DFT results

| Compound | Case | Functional | Remark | Result |
|---|---|---|---|---|
| acidic hydrolysis of the SiC or SiCO cluster model Si(OH)2F-CH2SiH3 at its Si–C bond by H3O⁺ in the aqueous phase | with 3 extra water molecules treated explicitly, 1 mol L⁻¹ etchant, direct pathway involving no adduct | PBE0-D3(BJ)/SMD//B3LYP-D4 | this method missed its lab check; no saddle was found, so a constrained structure stands in for it; probably too high, as the hydronium must stay beside the bond | Gibbs energy of the second transition state relative to the separated reactants (Si-O forms, Si-C breaks and H transfer, 25 °C) 169.2 kJ/mol |
| the aqueous cleavage of the Si-N bond of Si(NH2)3-NHSiH3 (a cluster model of silicon nitride) by NH2OH (by its O) | 3 further explicit waters, etchant at 1 mol/L, associative path | ωB97M-V/C-PCM//B3LYP-D4 | this method missed its lab check; in ωB97M-V/SMD it lies below a neighboring minimum, so is no barrier from that side | ΔG of TS2 vs. separated reactants (H transfer, 25 °C) 69.4 kJ/mol |